Calculations on hexagonal NbTaC2 in P-6m2 with vdW-DF-C09 yield an E_form of -0.28 eV per atom.
In experiments on BP (phase not stated), the formation enthalpy is -27.6 kcal/mol (298 K, crystalline, fluorine bomb calorimetry). With PBE, we obtain for wurtzite boron phosphide an E_form of -0.42 eV per atom.
With PET-MAD-S 1.6 (machine-learned potential), we obtain for hexagonal NbZr2HfN4 in P-6m2 an E_form of -1.81 eV per atom.
With PET-OMAD-S (machine-learned potential), we obtain for KLi2Sb in Fm-3m an E_form of -0.53 eV per atom.
Calculations on rhombohedral ZnMgO2 in R3m with LDA yield an E_form of -2.30 eV per atom.
With r2SCAN, we obtain for rhombohedral VTiC in R3m an E_form of -0.63 eV per atom.
Calculations on cubic SnCr3 in Pm-3n with r2SCAN yield an E_form of 0.49 eV per atom.
With SevenNet-0+D3(BJ) (machine-learned potential), we obtain for rhombohedral CdCSe3 in R-3c an E_form of 0.19 eV per atom.
Experiment gives Ta2Si (I4/mcm) a formation enthalpy of -30 kcal/mol (298 K). Calculations on Ta2Si in P-3m1 with r2SCAN yield an E_form of 0.00 eV per atom.
Calculations on Au2CuIn in P-6m2 with PBEsol yield an E_form of 0.03 eV per atom.
With PBE, we obtain for YGaN2 in P-4m2 (remark: doubtful: it includes the strain energy of another functional's geometry) an E_form of -0.75 eV per atom.
Calculations on ScInN2 in P4/nmm with vdW-DF (remark: doubtful: it includes the strain energy of another functional's geometry) yield an E_form of -0.94 eV per atom.
Calculations on CsK2Sb in Fm-3m with r2SCAN yield an E_form of -0.57 eV per atom.
In experiments on NbC (NaCl type, Fm-3m), the formation enthalpy is -33.6 kcal/mol (298 K). With PBEsol, we obtain for NbC in Cmcm an E_form of -0.26 eV per atom.
With PBEsol, we obtain for orthorhombic NbWC2 in Imm2 an E_form of -0.22 eV per atom.
Calculations on rhombohedral Mo2VB6 in R-3m with PBEsol yield an E_form of -0.48 eV per atom.